Computed values

At the detailed balance with unit sticking on RPBE//rev-vdW-DF2 level, SiH2Br2 adsorbed on tetragonal MoSi2(110) with mixed Mo/Si termination (remark: the same calculation in rev-vdW-DF2 missed its lab check on binding energies; a pose with a barely broken bond is lower; some starts fell apart, so it may be short-lived) shows a log10(kd/s⁻¹) for desorption at 200 °C of 7.3, a log10(kd/s⁻¹) for desorption at 300 °C of 9.0 and a log10(kd/s⁻¹) for desorption at 400 °C of 10.1.
According to detailed balance with unit sticking on r²SCAN+rVV10//rev-vdW-DF2, Ti(CH3)Cl3 adsorbed on Al-terminated γ-TiAl(110) (remark: the same calculation in rev-vdW-DF2 missed its lab check on binding energies; the slab's lower magnetic state isn't used) has a log10(kd/s⁻¹) for desorption at 200 °C of -7.2, a log10(kd/s⁻¹) for desorption at 300 °C of -2.7 and a log10(kd/s⁻¹) for desorption at 400 °C of 0.4.
According to detailed balance with unit sticking on optB88-vdW//rev-vdW-DF2, MoF3(ads) on Mo(111) (remark: the same calculation in rev-vdW-DF2 missed its lab check on binding energies) has a log10(kd/s⁻¹) for desorption at 200 °C of -45.6, a log10(kd/s⁻¹) for desorption at 300 °C of -34.5 and a log10(kd/s⁻¹) for desorption at 400 °C of -26.7.
According to detailed balance with unit sticking on rev-vdW-DF2, Al(C2H5)2(dmap) adsorbed on Al/Ni-terminated NiAl(110) (dmap: 1-dimethylamino-2-propoxide) (remark: this method missed its lab check on binding energies) has a log10(kd/s⁻¹) for desorption at 200 °C of 1.5, a log10(kd/s⁻¹) for desorption at 300 °C of 4.6 and a log10(kd/s⁻¹) for desorption at 400 °C of 6.7.
According to detailed balance with unit sticking on r²SCAN+rVV10//rev-vdW-DF2, CH3NCH2(ads) on CoSi2(111) with Si termination (remark: the same calculation in rev-vdW-DF2 missed its lab check on binding energies) has a log10(kd/s⁻¹) for desorption at 200 °C of 0.3, a log10(kd/s⁻¹) for desorption at 300 °C of 3.4 and a log10(kd/s⁻¹) for desorption at 400 °C of 5.6.
According to detailed balance with unit sticking on r²SCAN+rVV10//rev-vdW-DF2, PH3(ads) on Ir(111) (remark: the same calculation in rev-vdW-DF2 missed its lab check on binding energies; some starts fell apart, so it may be short-lived) has a log10(kd/s⁻¹) for desorption at 200 °C of -6.7, a log10(kd/s⁻¹) for desorption at 300 °C of -2.9 and a log10(kd/s⁻¹) for desorption at 400 °C of -0.2.
At the detailed balance with unit sticking on r²SCAN+rVV10//rev-vdW-DF2 level, Al(Me-amd)(CH3)2 adsorbed on Al-terminated RuAl(100) (Me-amd: N,N'-dimethylacetamidinate) (remark: the same calculation in rev-vdW-DF2 missed its lab check on binding energies) shows a log10(kd/s⁻¹) for desorption at 200 °C of 2.8, a log10(kd/s⁻¹) for desorption at 300 °C of 6.3 and a log10(kd/s⁻¹) for desorption at 400 °C of 8.7.
At the detailed balance with unit sticking on RPBE//rev-vdW-DF2 level, CO/IrAl(110) with mixed Al/Ir termination (remark: the same calculation in rev-vdW-DF2 missed its lab check on binding energies) shows a log10(kd/s⁻¹) for desorption at 200 °C of -3.1, a log10(kd/s⁻¹) for desorption at 300 °C of 0.2 and a log10(kd/s⁻¹) for desorption at 400 °C of 2.5.
According to detailed balance with unit sticking on rev-vdW-DF2, CH3CH(CH3)CH3 adsorbed on CsCl-type RuSi(110) with Ru/Si termination (remark: this method missed its lab check on binding energies) has a log10(kd/s⁻¹) for desorption at 200 °C of 10.6, a log10(kd/s⁻¹) for desorption at 300 °C of 11.4 and a log10(kd/s⁻¹) for desorption at 400 °C of 11.9.
According to detailed balance with unit sticking on optB88-vdW//rev-vdW-DF2, tmeda adsorbed on Ni(111) (tmeda: tetramethylethylenediamine) (remark: the same calculation in rev-vdW-DF2 missed its lab check on binding energies) has a log10(kd/s⁻¹) for desorption at 200 °C of 1.5, a log10(kd/s⁻¹) for desorption at 300 °C of 4.5 and a log10(kd/s⁻¹) for desorption at 400 °C of 6.7.
According to detailed balance with unit sticking on r²SCAN+rVV10//rev-vdW-DF2, the BH2N(C(CH3)(NCH3))(CH3) adsorbate on the Cu(111) slab (remark: the same calculation in rev-vdW-DF2 missed its lab check on binding energies) has a log10(kd/s⁻¹) for desorption at 200 °C of 1.1, a log10(kd/s⁻¹) for desorption at 300 °C of 4.3 and a log10(kd/s⁻¹) for desorption at 400 °C of 6.4.
At the detailed balance with unit sticking on r²SCAN+rVV10//rev-vdW-DF2 level, the C(CH2CH3)(SiH3)CHCHCHCH ring adsorbed on Ni/Si-terminated NiSi(111) (remark: the same calculation in rev-vdW-DF2 missed its lab check on binding energies; some starts fell apart, so it may be short-lived) shows a log10(kd/s⁻¹) for desorption at 200 °C of -2.1, a log10(kd/s⁻¹) for desorption at 300 °C of 1.7 and a log10(kd/s⁻¹) for desorption at 400 °C of 4.3.